Calculated properties

CH3/Si(111) (1 ML, atop), surface C atom (bonded to 2 H and Si, and to Ru of the adsorbate; 0.1 Å above the adsorbate-free surface's top heavy atom) beside reacted RuO4 (split into HORu (with H from the slab, on C) and 3 × O (on Si)), at a coverage of 0.87/nm²
functional: r²SCAN ΔSCF on r²SCAN+rVV10 geometries
remark: its lab check passed, but had no case like this; other products may be lower
C 1s core ionization energy (relative to the vacuum level of the surface with no adsorbate, calibrated using one experimental peak): 287.08 eV

clean wz-ZnO(10-10) surface, C atom (in C5H7O2; bonded to O and 2 C; one of 2 alike) of reacted acetylacetone (enol) (split into C5H7O2 (on Zn) and H (on O)), at a coverage of 0.75/nm²
functional: HSE06 ΔSCF on r²SCAN+rVV10 geometries
remark: other products may be lower; less sure, as electrons probably drifted into a level that the hole pulls down
C 1s core ionization energy (relative to the vacuum level of the surface with no adsorbate, calibrated using one experimental peak): 292.29 eV

TiO2(001) (anatase, hydroxylated, terminal OH at 4.7 nm⁻²), C atom (bonded to 3 H and C; one of 3 alike) of intact adsorbed NEt3, at a coverage of 0.78/nm²
functional: r²SCAN ΔSCF on r²SCAN+rVV10 geometries
remark: the real surface's full reconstruction is left out; at best metastable, as a reacted form is lower
C 1s core ionization energy (relative to the vacuum level of the surface with no adsorbate, calibrated using one experimental peak): 290.05 eV

α-cristobalite SiO2(101) slab with single (Q3) silanols at a coverage of 4.9 nm⁻², C atom (in C6H18ClSb2Si2; bonded to 3 H and Si; one of 6 alike) of the adsorbed product of the step O-SbCl2* + Sb(SiMe3)3 → O-SbCl(Sb(SiMe3)2)* + SiMe3Cl (earlier: SbCl3 binds at O-H and loses Cl as HCl), at a coverage of 0.61/nm²
functional: r²SCAN ΔSCF on r²SCAN+rVV10 geometries
remark: its lab check passed, but had no case like this; the product may have lower forms; less sure, as electrons probably drifted into a level that the hole pulls down
C 1s core ionization energy (relative to the vacuum level of the surface with no adsorbate, calibrated using one experimental peak): 289.52 eV

bare (-111) surface of monoclinic ZrO2, C atom (in C4H9O; bonded to O and 3 C) of reacted tBuOH (split into C4H9O (on Zr) and H (on O)), at a coverage of 0.75/nm²
functional: r²SCAN ΔSCF on r²SCAN+rVV10 geometries
remark: its lab check passed, but had no case like this; other products may be lower
C 1s core ionization energy (relative to the vacuum level of the surface with no adsorbate, calibrated using one experimental peak): 291.33 eV

amorphous Ta2O5 with 4.7 OH per nm², C atom (in C6H15O3Ti; bonded to 3 H and C; one of 4 alike) of the adsorbed product of the step O-Ti(OiPr)3* + H2O → O-Ti(OH)(OiPr)2* + iPrOH (earlier: Ti(OiPr)4 binds at O-H and loses OiPr as iPrOH), coverage 0.79 per nm²
functional: r²SCAN ΔSCF on r²SCAN+rVV10 geometries
remark: its lab check passed, but had no case like this; one small patch, and a learned potential made the glass; the surface is metastable, as it has a lower form; the product may have lower forms
C 1s core ionization energy (relative to the vacuum level of the surface with no adsorbate, calibrated using one experimental peak): 289.17 eV

bare amorphous Al2O3, C atom (in CF; bonded to F, and to O and Al of the surface) of reacted CF2 (split into CF (on Al and O) and F (on Al)), coverage 0.90 per nm²
functional: PBEsol ΔSCF on r²SCAN+rVV10 geometries
remark: its lab check passed, but had no case like this; one small patch, and a learned potential made the glass; other products may be lower; less sure, as electrons probably drifted into a level that the hole pulls down
C 1s core ionization energy (relative to the vacuum level of the surface with no adsorbate, calibrated using one experimental peak): 294.97 eV

bixbyite-phase In2O3(111) after hydroxylation, with 3.4 OH/nm² in bridging positions, C atom (in C4H10Ga; bonded to 2 H, C and Ga; C-C 1.53 Å, C-Ga 1.97 Å) of the adsorbed product of the step O-H* + GaEt3 → O-GaEt2* + C2H6, at a coverage of 0.56/nm²
functional: r²SCAN ΔSCF on r²SCAN+rVV10 geometries
remark: its lab check passed, but had no case like this; the product may have lower forms
C 1s core ionization energy (relative to the vacuum level of the surface with no adsorbate, calibrated using one experimental peak): 287.75 eV